Computed values

AlAsO4 [I-4], +2% biaxial strain in the (001) plane
functional: DFT-HSE06
remark: doubtful: two programs disagree under PBEsol
shortest distance from O to its first shell of neighbours: 1.675 Å

Ta2O5 [Pmmn], -3% biaxial strain in the (001) plane
functional: DFT-r2SCAN
remark: doubtful
shortest distance from O to its first shell of neighbours: 1.802 Å
longest distance from O to its first shell of neighbours: 2.165 Å

baddeleyite-type titanium(IV) oxide
functional: DFT-r2SCAN
shortest distance from O to its first shell of neighbours: 1.865 Å
longest distance from O to its first shell of neighbours: 2.217 Å

Bi2WO6 (bismuth tungsten oxide) [Aea2, no. 41], uniaxially strained by -0.75% along [010]
functional: DFT-r2SCAN
remark: doubtful: two programs disagree under PBEsol
shortest distance from O to its first shell of neighbours: 1.793 Å

HfZrGe2O8 [Cm]
functional: DFT-r2SCAN
shortest distance from O to its first shell of neighbours: 1.859 Å
longest distance from O to its first shell of neighbours: 2.190 Å

ScNbO4 (scandium orthoniobate) [Cmc2_1, no. 36]
functional: DFT-HSE06
remark: doubtful: two programs disagree under PBEsol
shortest distance from O to its first shell of neighbours: 1.783 Å